| formula | case | theory | remark | minimum internuclear distance at a collision energy of 1 eV [angstrom] | minimum internuclear distance at a collision energy of 3 eV [angstrom] | minimum internuclear distance at a collision energy of 10 eV [angstrom] | minimum internuclear distance at a collision energy of 30 eV [angstrom] | minimum internuclear distance at a collision energy of 100 eV [angstrom] |
|---|---|---|---|---|---|---|---|---|
| Al–Os pair (neutral atoms, isolated) | b = 0 trajectory on the lowest electronic state found, as a function of relative translational energy | scalar-relativistic Hartree-Fock | not checked against measurements; lacks spin-orbit coupling, which matters here | 1.968 | 1.802 | 1.572 | 1.315 | 1.033 |